Calculated properties

binary-encounter-Bethe (BEB) theory on G0W0 levels//ωB97X-D3(BJ) gives gaseous AlH3 (name: aluminium trihydride) (remark: not checked against measurements) an electron energy at the peak of the ionization cross section of 54 eV. binary-encounter-Bethe (BEB) theory on G0W0 levels//ωB97X-D3(BJ) gives gaseous GeF2 (name: difluorogermylene) (remark: not checked against measurements) an electron energy at the peak of the ionization cross section of 96 eV.